{"compound": "Zn3(AsO4)2", "space_group": "P21/c", "method": "r2SCAN shifted to the HSE06 gap", "refractive index at 589 nm (at 5° from c)": 1.80, "refractive index at 589 nm (nearly perpendicular to the bc plane)": 1.82, "refractive index at 589 nm (along b)": 1.82}